## HCOO adsorbed on Ir(211) precovered with 1.6 (EtCp) per nm², 1.82 nm² cell
rev-vdW-DF2 results
smallest bond length between O of the adsorbate and Ir of the surface: 2.09 Å
intra-adsorbate O–C bond length: 1.27 Å
intra-adsorbate C–H bond length: 1.10 Å